Computed values

At the r²SCAN+rVV10 level, the etch step (*O)2SiF2 + ClF3(g) → (*O)SiF3 + *OClF2 (ClF3 breaking the Si-O back bond; once the site has reacted with 1 HF) on SiO$_{2}$ (amorphous, OH surface density 4.1/nm²) (fourfold-coordinated Si, initially 1.57/1.58 Å from its F neighbors and 1.60/1.61 Å from its O neighbors, 1.61 Å bond dissociates, 1.45 nm² simulation cell) (remark: one patch of a glass that a learned potential made; one site of one small amorphous model; the surface is metastable, as it has a lower form) shows a ΔE$_{ZPE}$, adsorbed reactant to TS of 0.00 eV, a zero-point energy correction to the TS energy with respect to the isolated reactants of 0.02 eV, a zero-point energy correction to the adsorption energy prior to reaction of 0.02 eV and a zero-point energy correction to the reaction energy relative to the separated reactants of 0.01 eV.
At the r²SCAN+rVV10 level, the etch step (*Si)3SiBr + H2O(g) → (*Si)3Si(OH) + HBr(g) (H2O replacing Br) on Br-terminated Si(111) (one Br per surface Si atom) (periodic slab with a lateral area of 1.15 nm²) shows a ΔE$_{ZPE}$, adsorbed reactant to TS of 0.00 eV, a zero-point energy correction to the TS energy with respect to the isolated reactants of 0.03 eV, a zero-point energy correction to the adsorption energy prior to reaction of 0.03 eV and a ZPE correction to the reaction energy (separated reactants → separated products) of -0.07 eV.
At the r²SCAN+rVV10 level, the etch step (*Ge)GeBr3 + F(g) → *Ge• + GeBr3F(g) (F• breaking the last Ge-Ge back bond; once the site has reacted with 2 Br2) on Ge(100)-(2×1), with one Br on each dimer atom (1.28 nm² cell) (remark: includes the strain of a crowded layer) shows a ZPE(TS) − ZPE(adsorbed state) of 0.00 eV, a ZPE correction to the transition-state energy (vs. separated reactants) of 0.02 eV and a ZPE correction to the adsorption energy before reaction of 0.03 eV.